DFT results

Calculations on S incorporated on the Se sublattice in SnHgCu₂SeTe₃ (space group Cm, no. 8) (1 in every 4 substituted) with HSE06 (remark: doubtful: it includes the strain energy of another functional's geometry) yield a substitution energy of 0.07 eV.
Calculations on Cd incorporated on the Au sublattice in Sr₃Pt₇Au₂ intermetallic (space group C2/m, no. 12) (1 in every 6 substituted) with MACE-MPA-0 (machine-learned potential) yield a substitution energy of -0.17 eV.
With HSE06, we obtain for Sr incorporated on the Cd sublattice in zinc-blende CdS (1 in every 16 substituted) (remark: doubtful: it includes the strain energy of another functional's geometry) a substitution energy of -2.26 eV.
With HSE06, we obtain for Cd incorporated on the Mg sublattice (12-fold site) in Mg₂ScCu intermetallic (space group C2/m, no. 12) (1 in every 16 substituted) a substitution energy of -0.40 eV.
Calculations on Te substituting for Cl (2-fold site) in NbCl3I (space group C2/m) (1 in 18) with rVV10 yield a substitution energy of 2.28 eV.
Calculations on La substituting for Ba in BaSrBiSbO6 (space group R3) (1 in 4) with MACE-MPA-0 (machine-learned potential) yield a substitution energy of -1.46 eV.
With MACE-MPA-0 (machine-learned potential), we obtain for N incorporated on the O sublattice (next to 2 Bi and 2 In) in In₂BiO₅ (indium bismuth oxide) (space group C2/c, no. 15) (1 in every 20 substituted) a substitution energy of 3.99 eV.
With PBEsol, we obtain for K incorporated on the Ba sublattice in NbCu₂NdBa₂O₈ (space group P4/mmm, no. 123) (1 in every 4 substituted) (remark: doubtful) a substitution energy of 3.08 eV.
Calculations on Pd substituting for Au (next to 7 Au and 3 In) in Au7In3 (space group P-3c1) (1 in 42) with PBEsol (remark: doubtful) yield a substitution energy of -0.55 eV.
With HSE06, we obtain for Pd incorporated on the Cu sublattice (site 2 of 5) in Ag₄Cu₅ intermetallic (space group Cm, no. 8) (1 in every 20 substituted) a substitution energy of -0.68 eV.
With PBEsol, we obtain for Zn incorporated on the Mg sublattice (site 2 of 3) in Ba₂Mg₄GaSn₃ intermetallic (space group C222, no. 21) (1 in every 12 substituted) a substitution energy of 0.43 eV.
Calculations on La incorporated on the Ba sublattice (next to 4 Al and 8 Ga) in ordered BaGa₁.₅Al₀.₅ (space group Fmmm, no. 69) (1 in every 8 substituted) with PET-OMat-S (machine-learned potential) yield a substitution energy of -0.35 eV.